Compound & Space group & System & Theory & Calculated E$_g$ [eV] & measured \\
\hline
Ag-Cu-In-Sn compound Ag$_2$Cu$_3$InSn$_2$ & Pm & at 3 GPa & WC & 0.00 & - \\
zinc-blende CdS & F-43m & - & GW (G0W0 from PBE) & 1.90 & band gap 2.4 eV (sphalerite) \\
aluminum tantalum oxide AlTaO$_4$ & P$\bar{4}$m2 & - & DFT-PBEsol & 3.01 & - \\
magnesium zinc selenide MgZnSe$_2$ & Cm & - & DFT-PBE & 1.88 & - \\
AgYOTe & P3m1 & - & DFT-PBE & 0.00 & - \\
cadmium mercury zinc selenide CdHgZn$_2$Se$_4$ & P3m1 & biaxial ε$_∥$ = +3%, (0001) plane & PBE0 & 1.53 & - \\
NbSTe & P$\bar{3}$m1 & - & PBE+D3(BJ) & 0.00 & - \\
GeSb$_2$Te$_4$ & - & 2D slab, isotropic in-plane strain of +1% & DFT-HSE06 & 0.42 & - \\
KLaNbO$_{6}$Ti & No. 216 & - & LAK & 0.00 & - \\
barium calcium titanium oxide BaCaTi$_2$O$_6$ & P4/mmm & - & PBEsol+U & 2.31 & - \\
tantalum niobium phosphide TaNbP$_2$ & Imm2 & biaxial ε$_∥$ = +1%, (001) plane & DFT-PBE & 0.00 & - \\
NbVO4 & P-6m2 & - & TPSS & 0.00 & - \\